| Formula | Symmetry | System | Method | Remark | Result | experiment |
|---|---|---|---|---|---|---|
| Y2O3 | Pbcn | - | HSE06@PBE | - | computed band gap 6.21 eV | Y2O3 (Ia-3): band gap = 5.6 eV (approximate) |
| antifluorite K₂Te | - | - | DFT-PBE | - | mean electronic relative permittivity 3.480; long-wavelength refractive index (mean over directions) 1.865; birefringence (extraordinary less ordinary index) 0.000 | - |
| TiPdGe | P-62m | (10-10) surface, 13.2 Å film | DFT-r2SCAN | - | surface energy 1.70 J/m² | - |
| CuCdAsBr | - | neutral Cu vacancy (V_Cu) in a sheet, 36-site supercell | DFT-PBEsol | - | density of states within about 0.4 eV of the Fermi level 0.244 states/eV per atom | - |
| ordered InSe₀.₅S₀.₅ | P3̄m1 | atomically thin sheet, 1-layer slab | SevenNet-0+D3(BJ) (machine-learned potential) | - | formation energy -0.48 eV per atom | - |
| ordered Hf₀.₂₅Zr₀.₇₅O₂ | I4̄2m | - | DFT-PBE | doubtful | mean distance from Hf to its 4 nearest neighbours 2.063 Å | - |
| ordered Ge₀.₁₂₅Si₀.₈₇₅ | P4̄3m | - | DFT-PBE | - | lattice constant a 5.508 Å | - |
| Ga₂AlP₂As | Cm | - | DFT-PBEsol | - | lowest optical phonon at the zone centre (negative if imaginary) 87.00 cm⁻¹ | - |